Computed values

a Mg adatom on Mo(110) was studied in PBEsol (remark: the same calculation in r2SCAN+rVV10 missed its lab check on metal adatoms), where its E_b of the adatom relative to the free atom (negative = bound) equals -2.198 eV.